{"formula": "freestanding (111)-oriented monoclinic HfO2 (P21/c) thin film with a thickness of 8 cation layers", "case": "49 Å² surface cell, 4 H2O added to each of the top and bottom faces", "xc": "PBEsol on r2SCAN+rVV10 geometries", "remark": "not checked against measurements", "energy measured from the monoclinic (P21/c) bulk and a reservoir of free H2O at 0 K [meV per cation]": -45.4}
{"formula": "amorphous InGaZnO4 (cooled at 3 K/ps)", "case": "In atom (neighbours O at 2.16, 2.23, 2.26, 2.27 and 2.29 Å; H at 1.80 Å; nearest metal Ga at 3.17 Å; 1.8 Å from the defect) at an O vacancy holding one H (charge -1; as H on metal; the missing O was bonded to 3 In; nearest metals In at 1.6 Å, In at 2.1 Å, In at 2.2 Å, Ga at 2.9 Å and Ga at 3.5 Å)", "xc": "HSE06 ΔSCF on r2SCAN geometries", "remark": "not checked against measurements; a learned potential made the glass; metals trap two of the electrons, and in HSE06 such forms are almost never as stable as charge +1; without the cell's charged background, about 0.2 eV higher per unit of positive charge", "ΔEB(In 3d) with respect to the pristine-film In average [eV]": 0.00}
{"formula": "single gas-phase pair of neutral K and Cd atoms", "case": "lowest-lying state found, measured from the free-atom dissociation limit", "xc": "scalar-relativistic ωB97M-V", "remark": "not checked against measurements", "pair interaction energy at an interatomic distance of 1.2 Å [eV]": 64.13, "pair interaction energy at an interatomic distance of 1.3 Å [eV]": 44.56, "pair interaction energy at an interatomic distance of 1.4 Å [eV]": 31.25, "pair interaction energy at an interatomic distance of 1.5 Å [eV]": 22.15, "pair interaction energy at an interatomic distance of 1.6 Å [eV]": 15.92, "pair interaction energy at an interatomic distance of 1.8 Å [eV]": 8.605}
{"formula": "dangling orbital on indium coordinated by two As and one O in the vicinity of the interface that HfO2 forms with the In-terminated (001) surface of InAs", "case": "0.3 Å into the InAs from interface 1, the upper cation-terminated (001) face of InAs against HfO2, total charge 0, reaction: In• + HF → In-F + H", "xc": "r2SCAN + transition-state theory with a kT/h prefactor", "remark": "one path at one site in one model; the released atom ends up bonded, not free; not checked against measurements", "log10 of the zero-point-energy-corrected forward reaction frequency in Hz (s⁻¹) at 125 °C": 9.7, "log10 of the zero-point-energy-corrected forward reaction frequency in Hz (s⁻¹) at 400 °C": 11.2, "log10 of the ZPE-corrected reverse rate constant in s⁻¹ at 125 °C": 3.9, "log10 of the ZPE-corrected reverse rate constant in s⁻¹ at 400 °C": 7.8}